Simulation summary

sulfur as an impurity at the Σ = 11 (113) symmetrical tilt boundary about [1-10] in b.c.c. molybdenum, areal solute density 1.01 atoms/nm² / PBEsol (remark: the same calculation in r2SCAN missed its lab check) / segregation energy from its most stable site in bulk Mo (negative if bound) (most stable site): -2.47 eV